According to PBE0-D3(BJ)//ωB97X-D3(BJ), the gas-phase dissociative electron attachment e⁻ + AuMe(PH3) → AuMe⁻ + PH3 (remark: not checked against measurements) has a thermodynamic threshold (T = 0 K) of 0.89 eV.